Computed values

* amorphous InGaZnO4 of low density (5.24 g/cm³), In atom (neighbours O at 2.08, 2.11, 2.14, 2.20 and 2.32 Å; nearest metal Zn at 2.76 Å; 3.59 Å from the defect) at an O vacancy with one H 3.9 Å away (charge 0; as H on metal; the missing O was bonded to 1 In, 2 Ga and 1 Zn; the metals nearest to the vacant site are In at 2.0 Å, Zn at 2.3 Å, Zn at 2.4 Å, In at 2.6 Å and Zn at 3.5 Å): HSE06 on r2SCAN geometries (remark: a learned potential made the glass; it may ionize in a larger cell; this form is never the stable one in HSE06) integrated s spin density within the atom's PAW sphere 0.010 electrons, atomic p spin population (PAW sphere) 0.001 electrons, d-orbital spin population in the atom's PAW sphere 0.000 electrons